According to r2SCAN, GaZnMgY (F-43m) has a shortest Mg–Zn distance of 2.96 angstrom, a shortest Y–Ga distance of 2.96 angstrom and a shortest Y–Zn distance of 2.96 angstrom.

At the r2SCAN level, SrZrO3 (R-3c) shows a shortest Zr–O distance of 2.10 angstrom and a shortest Sr–O distance of 2.52 angstrom.

At the r2SCAN level, Y2PdSn2 (C2/m) shows a shortest Pd–Sn distance of 2.65 angstrom and a shortest Y–Sn distance of 3.13 angstrom.

At the r2SCAN+U level, Tl3PuCl6 (P21/c) shows a shortest Pu–Cl distance of 2.72 angstrom and a shortest Tl–Cl distance of 3.13 angstrom.

At the r2SCAN level, Rh4MgY2As3 (P-4m2) shows a shortest Rh–As distance of 2.36 angstrom, a shortest Mg–Rh distance of 2.62 angstrom and a shortest Y–Rh distance of 3.06 angstrom.

According to r2SCAN, AlTiGe (P4/nmm) has a shortest Al–Ge distance of 2.51 angstrom and a shortest Ti–Ge distance of 2.71 angstrom.

At the r2SCAN level, Rh3InLi4O8 (R-3m) shows a shortest Rh–O distance of 2.07 angstrom, a shortest Li–O distance of 2.12 angstrom and a shortest In–O distance of 2.16 angstrom.

At the r2SCAN level, Al4PbO7 (Pmn21) shows a shortest Al–O distance of 1.71 angstrom and a shortest Pb–O distance of 2.31 angstrom.

At the r2SCAN level, Mg2HfTiN4 (P2/m) shows a shortest Ti–N distance of 2.11 angstrom, a shortest Hf–N distance of 2.17 angstrom and a shortest Mg–N distance of 2.21 angstrom.

According to r2SCAN, Rh2SiBi (Pmc21) has a shortest Rh–Si distance of 2.28 angstrom and a shortest Rh–Bi distance of 2.69 angstrom.

At the r2SCAN+rVV10 level, C15H16N2O3 (P-1) shows a shortest C–H distance of 1.08 angstrom, a shortest C–O distance of 1.22 angstrom, a shortest C–N distance of 1.34 angstrom and a shortest C–C distance of 1.36 angstrom.

At the r2SCAN+rVV10 level, TmCaCsCl6 (P312) shows a shortest Tm–Cl distance of 2.60 angstrom, a shortest Ca–Cl distance of 2.72 angstrom and a shortest Cs–Cl distance of 3.43 angstrom.